Mn<sub>2</sub>VCo<sub>6</sub>Ge<sub>3</sub> (Immm)
functional: DFT (PBEsol)
electronic DOS in a window of about ±0.4 eV centered on the Fermi energy: 0.617 states/eV per atom
spin polarization P close to the Fermi level: 25.87 %
polycrystalline shear modulus in the Voigt-Reuss-Hill approximation: 96.03 GPa
Young's modulus (Voigt–Reuss–Hill average): 251.8 GPa
frequency of the highest optical mode at Γ in the computed cell: 292.1 1/cm
maximum spin magnetic moment on a single atom: 3.118 Bohr magnetons

Nb<sub>3</sub>Si<sub>2</sub> (P4/mbm), Cd dopant on a Si site, 1 out of 12
functional: HSE03
electronic DOS in a window of about ±0.4 eV centered on the Fermi energy: 0.442 states/eV per atom

Nb<sub>2</sub>CSb (R-3m), neutral Sb vacancy, 28-site supercell
functional: DFT-LDA
electronic DOS in a window of about ±0.4 eV centered on the Fermi energy: 0.692 states/eV per atom

TaNb<sub>4</sub>CN<sub>4</sub> (I4mm), neutral Nb vacancy (site 1 of 4), 50-site supercell
functional: r2SCAN+SOC
remark: doubtful: the average over energy may be far from the value at the Fermi level itself, and can even change the other way
electronic DOS in a window of about ±0.4 eV centered on the Fermi energy: 0.352 states/eV per atom

BaCaPt2Ga2 (P-3m1)
functional: HSE06 hybrid DFT
electronic DOS in a window of about ±0.4 eV centered on the Fermi energy: 0.491 states/eV per atom

Zr<sub>3</sub>MoSi<sub>2</sub> (Pmc2<sub>1</sub>), Mn dopant on a Mo site, 1 out of 4
functional: DFT-LDA
electronic DOS in a window of about ±0.4 eV centered on the Fermi energy: 0.754 states/eV per atom
spin polarization P close to the Fermi level: -0.75 %
total spin magnetic moment of the cell: 1.313 Bohr magnetons
maximum spin magnetic moment on a single atom: 2.231 Bohr magnetons

beta-MoGe2 (I4/mmm), Fe substituting for Ge, 1 in 18
functional: r2SCAN meta-GGA
electronic DOS in a window of about ±0.4 eV centered on the Fermi energy: 0.283 states/eV per atom
spin polarization P close to the Fermi level: 2.48 %
total spin magnetic moment of the cell: 4.626 Bohr magnetons
maximum spin magnetic moment on a single atom: 3.352 Bohr magnetons

Mg<sub>4</sub>AlSn (P4/mmm)
functional: mTASK
electronic DOS in a window of about ±0.4 eV centered on the Fermi energy: 0.311 states/eV per atom

Nb<sub>2</sub>In (I4/mmm), neutral Nb vacancy, 27-site supercell
functional: DFT (PBEsol)
electronic DOS in a window of about ±0.4 eV centered on the Fermi energy: 0.926 states/eV per atom

SrPd<sub>3</sub>Cu<sub>2</sub> (P6/mmm)
functional: revTPSS
electronic DOS in a window of about ±0.4 eV centered on the Fermi energy: 0.527 states/eV per atom

Y3Au4Si4 (Immm)
functional: v2-sregTM
electronic DOS in a window of about ±0.4 eV centered on the Fermi energy: 0.367 states/eV per atom

YCu<sub>4</sub>Ga (Cmmm), In dopant on a Ga site, 1 out of 6
functional: r2SCAN-L
electronic DOS in a window of about ±0.4 eV centered on the Fermi energy: 0.481 states/eV per atom

MnCoPtZn (F-43m), Ni dopant on a Co site, 1 out of 8
functional: r2SCAN meta-GGA
electronic DOS in a window of about ±0.4 eV centered on the Fermi energy: 0.560 states/eV per atom
spin polarization P close to the Fermi level: -28.95 %
total spin magnetic moment of the cell: 39.85 Bohr magnetons
maximum spin magnetic moment on a single atom: 3.695 Bohr magnetons

W<sub>3</sub>Mo<sub>5</sub> (Pmm2)
functional: DFT-LDA
electronic DOS in a window of about ±0.4 eV centered on the Fermi energy: 0.604 states/eV per atom

Ti6C5F (C2/m)
functional: BEEF-vdW
electronic DOS in a window of about ±0.4 eV centered on the Fermi energy: 0.332 states/eV per atom

Pb<sub>7</sub>Ga<sub>2</sub> (P-31m)
functional: WC
electronic DOS in a window of about ±0.4 eV centered on the Fermi energy: 0.488 states/eV per atom

L12 Fe<sub>3</sub>Ga, Co dopant on a Ga site, 1 out of 8
functional: r2SCAN meta-GGA
electronic DOS in a window of about ±0.4 eV centered on the Fermi energy: 0.551 states/eV per atom
spin polarization P close to the Fermi level: -53.77 %
total spin magnetic moment of the cell: 61.6 Bohr magnetons
maximum spin magnetic moment on a single atom: 2.676 Bohr magnetons

Pt<sub>2</sub>CuAl<sub>2</sub> (P4/mbm)
functional: r2SCAN+rVV10
electronic DOS in a window of about ±0.4 eV centered on the Fermi energy: 0.224 states/eV per atom

Ba4Al (I4/m)
functional: DFT (PBEsol)
electronic DOS in a window of about ±0.4 eV centered on the Fermi energy: 1.104 states/eV per atom

VMo<sub>2</sub>TaS<sub>8</sub> (P3m1)
functional: HSE06+D3(BJ)
remark: doubtful
electronic DOS in a window of about ±0.4 eV centered on the Fermi energy: 0.156 states/eV per atom
spin polarization P close to the Fermi level: 6.64 %

HfNbTe<sub>4</sub> (P-3m1), Bi dopant on a Nb site, 1 out of 4
functional: r2SCAN meta-GGA
electronic DOS in a window of about ±0.4 eV centered on the Fermi energy: 0.394 states/eV per atom

MnGaGe (P4/nmm), Co dopant on a Mn site, 1 out of 8
functional: DFT (PBEsol)
remark: doubtful
electronic DOS in a window of about ±0.4 eV centered on the Fermi energy: 0.561 states/eV per atom
spin polarization P close to the Fermi level: -37.88 %
total spin magnetic moment of the cell: 10.4 Bohr magnetons
maximum spin magnetic moment on a single atom: 1.751 Bohr magnetons

Mg<sub>6</sub>In<sub>2</sub>N (Fm-3m)
functional: r2SCAN+D3(BJ)-ATM
electronic DOS in a window of about ±0.4 eV centered on the Fermi energy: 0.383 states/eV per atom

ZnGeAs<sub>2</sub> (P-4m2), Al dopant on a Ge site, 1 out of 8
functional: DFT-LDA
electronic DOS in a window of about ±0.4 eV centered on the Fermi energy: 0.224 states/eV per atom